{"compound": "ordered LiSr0.5Ca0.5Bi", "space_group": "P-3m1", "method": "r2SCAN shifted to the HSE06 gap+SOC", "calculated offset of the absorption onset above the band gap [eV]": 0.60, "direct-transition absorption onset at α = 10 × 10⁴ cm⁻¹ [eV]": 1.60, "α at 589 nm (direct transitions only) [per μm]": 20, "η_max of an ideal 0.5 μm thick solar cell (direct transitions only) [%]": 2.9}